Calculated properties

| formula | system | theory | remark | result |
|---|---|---|---|---|
| OH-terminated α-cristobalite SiO<sub>2</sub>(101) with 4.9 single Si-OH groups per nm² | band of the C-C stretch of CH bonded to two C and Hf (mixed with the bend of CH bonded to two C and Hf; the higher in wavenumber of 2 such; 4 modes per cell) at the reacting site before the step O-Hf(C5H5)2Cl* + H2O → O-Hf(C5H5)2(OH)* + HCl (earlier: HfCp2Cl2 binds at O-H and loses Cl as HCl), 1.6 nm² surface cell | r2SCAN+rVV10 | such values missed their lab check in r2SCAN+rVV10 | harmonic wavenumber (intensity-weighted mean) 1395 cm-1; harmonic wavenumber with D in place of H 1365 cm-1 |
| Hf<sub>2</sub>Si<sub>2</sub>O<sub>5</sub>N<sub>2</sub> with an amorphous structure | reaction Si-O + H2 → Si-H + H-O of one molecule with one Si-O bond, representative site, bond length 1.66 Å, first shell of attacked Si: 2 O + 2 N, first shell of leaving O: 1 Si + 2 Hf at 92° and 97° to the bond | transition-state theory on r2SCAN+rVV10 | not checked against measurements; a learned potential made the glass; other bonds change too; the search is unsure in glasses with a metal; the highest of 2 saddles; no tunnelling or back reaction | log10 of the rate constant in s⁻¹ (once the molecule is beside the bond, 400 °C) -3.5; log10 of the rate per bond in s⁻¹ (in equilibrium with the gas at 1 bar, 400 °C) -17.2; log10 of the rate constant in s⁻¹ (once the molecule is beside the bond, 900 °C) 3.1; log10 of the rate per bond in s⁻¹ (in equilibrium with the gas at 1 bar, 900 °C) -7.2 |
| COH* → CO* + H* on Ir(100) | - | harmonic transition-state theory on r2SCAN+rVV10//rev-vdW-DF2 | the same calculation in rev-vdW-DF2 missed its lab check on barriers | log10 of the forward rate constant in s⁻¹ (200 °C) 4.2; log10 of the forward rate constant in s⁻¹ (300 °C) 5.6; log10 of the forward rate constant in s⁻¹ (400 °C) 6.6; log10 of the backward rate constant in s⁻¹ (300 °C, per site at unit coverages) -3.7 |
| gaseous GaMe2(SiMe3) | name: dimethyl(trimethylsilyl)gallium | binary-encounter-Bethe (BEB) theory on G0W0 levels//ωB97X-D3(BJ) | not checked against measurements | total electron-impact ionization cross section at 10 eV 0.366 Å²; total electron-impact ionization cross section at 12 eV 1.32 Å²; total electron-impact ionization cross section at 15 eV 3.82 Å²; total electron-impact ionization cross section at 20 eV 9.54 Å²; total electron-impact ionization cross section at 30 eV 17.2 Å²; total electron-impact ionization cross section at 50 eV 22.8 Å² |
| amorphous In-Zn-O with In:Zn = 2:1 | O atom (of a hydroxyl; neighbours Zn at 2.06 Å (which has 4 O), In at 2.19 Å (6 O); H at 0.995 Å; 1.0 Å from the defect) at interstitial H (charge -1; as a hydroxyl; nearest metals Zn at 2.4 Å, In at 2.8 Å, In at 2.9 Å, In at 3.0 Å and In at 3.1 Å) | r²SCAN | not checked against measurements; a learned potential made the glass; metals trap two of the electrons, and in HSE06 such forms are almost never as stable as charge +1; without the cell's charged background, about 0.2 eV higher per unit of positive charge; with the core hole its sign may differ | initial-state O 1s binding-energy shift (relative to its element's mean in the defect-free film) 0.54 eV; initial-state O 1s binding-energy shift (relative to the same atom without the defect) 0.95 eV |
| gaseous SiCl3(NMe2) | name: trichloro(dimethylamino)silane | binary-encounter-Bethe (BEB) theory on G0W0 levels//ωB97X-D3(BJ) | not checked against measurements | electron energy at the peak of the ionization cross section 71 eV |
| bare rutile-phase TiO<sub>2</sub> (110) substrate | Ti atom (in Cl3Ti; bonded to 3 Cl, and to 3 O of the surface) of the adsorbed product of the step TiCl4 → TiCl3* + Cl*, adsorption density 0.87 nm⁻² | r2SCAN ΔSCF on r2SCAN+rVV10 geometries | its lab check passed, but had no case like this; its calibration, in a metal, may not carry over; the product may have lower forms; less sure for a transition metal in a compound | core-level Ti 2p3/2 binding energy (from the vacuum level of the adsorbate-free surface, calibrated to one measured line) 463.57 eV |
| Si<sub>3</sub>H<sub>8</sub> adsorbed on the Si-terminated NiSi<sub>2</sub>(111) surface pre-covered by 15.6 Ni nm⁻² | supercell area of 1.15 nm² | rev-vdW-DF2 | an adsorbate has partly split; it may split as it lands | net Bader charge on the adsorbate 0.19 e; work function change on adsorption 0.08 eV; highest harmonic wavenumber of the adsorbate 2091 cm-1 |
| reaction CoCp(CO)2* → Co(CO)2* + (Cp)* on Si-terminated CoSi2(111) precovered with 2.0 (Cp) per nm² | supercell area of 1.49 nm² | r2SCAN+rVV10//rev-vdW-DF2 | the same calculation in rev-vdW-DF2 missed its lab check on clean surfaces' barriers; the layer rearranges into a higher form than its reference, and a lower one may exist; the search may have missed a lower arrangement of the layer; DFT didn't follow the whole path | activation barrier from the adsorbed reactant 1.69 eV |
| dimerized Ge(100)-(2×1) with one terminal Ge-H bond per dimer atom | etch step (*Ge)2GeBr2 + Br2(g) → (*Ge)GeBr3 + *GeBr (Br2 breaking the Ge-Ge back bond; once the site has reacted with 1 HBr), cell area 1.28 nm² | HSE06-D3(BJ)//r2SCAN+rVV10 | not checked against measurements | reaction energy (from the separated reactants to the product) -1.14 eV; reaction energy (from the separated reactants to the product, at the best site found) -1.44 eV |
| adsorbate-free Ta(110) surface | ordered monolayer of the carboxylic acid C7H5F9O2 (R-COOH → RCOO* + ½ H2, R = 1H,1H,2H,2H-perfluorohexyl), 3.72 molecules/nm², 2 per cell | rev-vdW-DF2 | this kind of calculation missed its lab check; a carboxylate has bent over, and binds through its carbon too | monolayer thickness (from the uncoated surface's top atom to the molecules', not counting H) 10.3 Å |
| A-lanthana | F–Sr defect pair (FO–SrLa), charge +1, spin 1/2, on the O site with 6 La at a mean 2.73 Å, about C1 symmetry, nucleus: O with 4 La at 2.36 to 2.52 Å, 2.98 Å from the atom with the most spin | HSE | a lower, rearranged state exists | principal ¹⁷O hyperfine value (smallest in size) 2.42 MHz; principal ¹⁷O hyperfine value (middle in size) 2.61 MHz; principal ¹⁷O hyperfine value (largest in size) -23.2 MHz; core-polarization part of the isotropic ¹⁷O hyperfine coupling 7.32 MHz |